SevenNet-l3i5 (machine-learned potential) gives TiNbSi2 (space group Immm) a G_Hill of 21.66 GPa and a Young's modulus (Voigt–Reuss–Hill average) of 61.91 GPa.

PET-OMAD-S (machine-learned potential) predicts that Sb substituting for P in Ga2Al2N2AsP (space group P2) (1 in 4) has a substitution energy E_sub of 1.85 eV.

DFT (r2SCAN) gives a neutral interstitial C atom in D023 zirconium trialuminide (40-atom supercell) an electronic density of states near the Fermi level (within about 0.4 eV) of 0.263 states/eV per atom.

HSE06@PBE predicts that the (010) surface of SiO2 (space group Pna21) (14.3 Å film) has an electron affinity χ of 3.84 eV. When SiO2 (phase not stated) is measured, the electron affinity is 0.9 eV.

PBE+D3(BJ) gives a two-dimensional (2D) nanosheet of PdTiMoS₆ (space group Cm) (2-layer stack) an electronic density of states near the Fermi level (within about 0.2 eV) of 0.230 states/eV per atom.

PW91 predicts that FeCo3PtNi3 (space group P-4m2) has an electronic density of states near the Fermi level (within about 0.4 eV) of 1.129 states/eV per atom, a spin polarization near the Fermi level of -47.25 % and a max. atomic spin moment ms of 2.638 μB.

DFT-PBEsol gives Ag₂CuAl₂ (space group Immm) an electronic density of states near the Fermi level (within about 0.2 eV) of 0.285 states/eV per atom.

DFT (LDA) predicts that a neutral vacancy on the Ti sublattice in HfTiSi₄ (space group Amm2) (-2.4% biaxial epitaxial strain on (010) (ordered-phase indexing), 30-atom simulation cell, elemental phases as reference) (remark: doubtful: it includes the strain energy of another functional's geometry) has a formation enthalpy of 2.97 eV.

DFT-PBEsol predicts that BaSrF₄ (112̄0) (space group R3̄m) (4.3-Å-thick slab) has an electron affinity χ of 1.11 eV.

DFT-PBE predicts that AuAgSn₂ (space group P3̄m1) has a computed band gap Eg of 0.00 eV.

r2SCAN+D3(BJ)-ATM gives the (100) surface of HfO2 (space group P42/nmc) (14.4 Å film) a surface energy γ of 1.48 J m-2.

DFT-PBEsol gives HfZr₂S₆ (space group P3̄m1) a lattice parameter along the a axis of 4.686 Å and a c-axis lattice parameter of 8.680 Å.

PBE0 predicts that Ag₂CeYSe₄ (100) (space group C2/m) (18.5-Å-thick slab) has a net magnetization of 0.12 μ_B/atom.

rSCAN predicts that Zr substituting for Ce in cerium dialuminide (CeAl₂) (space group Fd3̄m) (with 25% zirconium) has an electronic density of states near the Fermi level (within about 0.4 eV) of 1.415 states/eV per atom, a spin polarization near the Fermi level of 55.09 %, a total spin moment per cell of 3.073 μB and a max. atomic spin moment ms of 0.736 μB.

PW91 gives Hf₂Pd (space group I4/mmm) an electronic density of states near the Fermi level (within about 0.4 eV) of 0.677 states/eV per atom.

DFT (r2SCAN) predicts that In substituting for Cr in Mo3CrN4 (space group P-3m1) (1 in 4) has a substitution energy E_sub of 3.35 eV.

DFT-PBEsol gives Hf substituting for Sc in ScZn3 (space group P63/mmc) (16.7% Hf) an electronic density of states near the Fermi level (within about 0.4 eV) of 0.467 states/eV per atom.

PBE+D3(BJ) gives SnPt2Se6 (space group C2/m) a formation energy of -0.38 eV/atom.

SevenNet-l3i5 (machine-learned potential) predicts that MgSi (010) (space group P1̄) (11.5-Å-thick slab) has a surface energy γ of 0.46 J m-2.

DFT (r2SCAN) gives a sheet of BiSb3Te6 (space group Cm) (1 layer) an IP of 5.14 eV.

DFT-PBEsol predicts that a neutral Si-on-S antisite in Co3SeSi2S (space group R3m) (28-atom cell) has a mean outward displacement of first-shell atoms from the defect site of 0.026 Å and a largest host-atom relaxation distance of 0.128 Å.

DFT-PBE gives Al substituting for Zn in zincblende zinc telluride (on 1 of 16 sublattice sites) a computed maximum bandgap in the neighbourhood of the Fermi energy of 1.007 eV and a computed HOMO-LUMO gap of 0.000 eV. Experimentally, undoped ZnTe (F-43m) has a band gap of 2.3 eV (300 K).

DFT (r2SCAN) predicts that rocksalt magnesium selenide (001) (space group Fm3̄m) (8.2-Å-thick slab) has an IP of 5.62 eV.

SevenNet-0 (machine-learned potential) gives CaZrSb₂ (112̄0) (space group R3̄m) (4.2-Å-thick slab) a surface energy γ of 0.71 J m-2.

DFT (LDA) predicts that Fe4C (space group Pm-3m) (remark: doubtful) has an electronic density of states near the Fermi level (within about 0.4 eV) of 1.286 states/eV per atom and a spin polarization near the Fermi level of 29.19 %.

PET-OMat-S (machine-learned potential) predicts that NiAu (space group P4/mmm) has an atomic volume of 14.2 Å^3/atom.

DFT (r2SCAN) predicts that chalcopyrite copper aluminum disulfide (110) (3.7-Å-thick slab) has an electron affinity χ of 2.99 eV.

DFT-PBE gives Al₃GaN₄ (space group Pm) a B0 of 189 GPa.

MACE-MPA-0 (machine-learned potential) predicts that O substituting for N (site 2 of 2) in Ti₄CN₃ (space group P4/mmm) (on 1 of 12 sublattice sites) has a substitution energy E_sub of -1.69 eV.

DFT-PBEsol predicts that a neutral vacancy on the Zr sublattice (site 2 of 2) in Zr₄WC₅ (space group R3̄m) (30-atom supercell) has an electronic density of states near the Fermi level (within about 0.4 eV) of 0.404 states/eV per atom.

DFT-PBEsol gives Pb₂Sn₂TeSe₃ (space group I4/mmm) a formation energy of -0.42 eV/atom.

DFT-PBEsol predicts that Mg₂PCl (space group P6̄m2) (remark: doubtful) has a relative permittivity εr (electronic contribution, averaged over directions) of 5.303 and a n_avg (long-wavelength limit, mean over directions) of 2.303.